Calculated properties

* YCr3Fe9 (Imm2, No. 44): PBE volume 13 Å3/atom
* SrCaTi2O6 (I-42m, No. 121), -1% [110] uniaxial strain: PBE volume 12 Å3/atom